DFT results

optB88-vdW predicts that Hf2RuCu (space group Fm-3m) has a volume of 17.1 Å³ per atom. WC predicts that cubic CsRbZnTe (cesium rubidium zinc telluride) (space group #216) has a hole mass (harmonic mean over directions) of 0.777 m_e, an elastic constant C13 of 19.44 GPa and an elastic constant C33 of 23.59 GPa.